Simulation summary

the aqueous oxidation of the In-As bond of In(OH)2(H2O)-AsH2 (a cluster model of InAs) by H2O2, 3 further explicit waters, etchant at 1 mol/L, multistep oxidation by PBE0-D3(BJ)/SMD//B3LYP-D4 (remark: this method missed its lab check; the change with temperature is unreliable; the metal has fewer neighbors than in many solids, so may react far more easily than its film; the metal may hold too few waters; ωB97M-V's barriers on metals are below measured ones) => common logarithm of the transition-state theory (TST) rate per bond per second in 1 molar etchant at 80 °C -2.4
gaseous Y(NH2)(NMe2)2, name: amidobis(dimethylamido)yttrium by ωB97M-V without VV10//ωB97X-D3(BJ) (remark: not checked against measurements) => isotropic static electronic polarizability 18.5 Å³
zincblende AlN containing substitutional Hf (2.08 at.%, cation basis) and C (2.08 at.%, anion basis), zero stress, one Al47HfCN47 special quasirandom structure (SQS) by DFT (r2SCAN) (remark: the same calculation in HSE06 missed its lab check) => calculated energy gap (counting any defect levels) 3.19 eV
a-La2Si2O7, reaction La-O + HCl → La-Cl + H-O of one molecule with one La-O bond, attack on the La of one LaO6 unit, at a 2.16 Å bond selected for a low-lying product, leaving O shared by 3 La at 127° and 138° to that bond by r2SCAN+rVV10 (remark: this method missed its lab check on reaction energies; a learned potential made the glass; other bonds change too; the search is unsure in glasses with a metal; the molecule falls apart with no barrier; the attacked bond doesn't fully break) => free energy change of the reaction at 25 °C with every gaseous species at 1 bar -1.37 eV, free energy change of the reaction at 400 °C with every gaseous species at 1 bar -0.82 eV, free energy change of the reaction at 900 °C with every gaseous species at 1 bar -0.11 eV
V_O near the interface of orthorhombic Hf0.5Zr0.5O2 with its (100) face on amorphous Al2O3, 1.3 Å into the amorphous Al2O3 from interface 1, total charge 0, reaction: the O vacancy + H2 → 2 H on its cations by hybrid DFT (HSE06) (remark: one path at one site in one model; not checked against measurements) => activation energy for the reverse reaction, Ea,r 2.17 eV
bare TiN(100), surface N atom (bonded to 5 Ti, and to W of the adsorbate; level with the adsorbate-free surface's top heavy atom) beside the adsorbed product of the step WF6 → WF5* + F*, coverage 0.86 per nm² by r2SCAN ΔSCF on r2SCAN+rVV10 geometries (remark: its lab check passed, but had no case like this; the program warned about the relaxation's electronic state; the product may have lower forms) => N 1s binding energy (referenced to the Fermi level, calibrated to one measured line) 397.81 eV, binding energy offset of the nitrogen 1s photoemission peak from the substrate's own peak 0.59 eV, initial-state component of the N 1s binding energy shift with respect to the substrate line 0.52 eV, final-state term of ΔEB(N 1s) relative to the substrate peak 0.07 eV
hydroxylated monoclinic HfO2(-111), with 2.3 terminal OH and 2.3 bridging OH per nm², O atom (in HOZn; bonded to H and Zn, and to Hf of the surface) of the adsorbed product of the step O-ZnEt* + H2O → O-Zn(OH)* + C2H6 (earlier: ZnEt2 binds at O-H and loses Et as C2H6), coverage 0.76 per nm² by HSE06 ΔSCF on r2SCAN+rVV10 geometries (remark: not checked against measurements; the product may have lower forms) => O 1s BE shift from O with 2 bonded H neighbors in H2O vapor -3.09 eV
wurtzite GaN in P63mc, As on N's site next to Mn on Ga's site, charge 0, spin 2, about C3v symmetry, nucleus: Ga with 4 N at 1.92 to 1.96 Å, 3.26 Å from the atom with the most spin, mean of 6 alike by r2SCAN on HSE06 geometries => nuclear quadrupole coupling constant (NQCC) of gallium-69 -8.25 MHz, integrated spin magnetization in the atom's Voronoi volume 0.011 electrons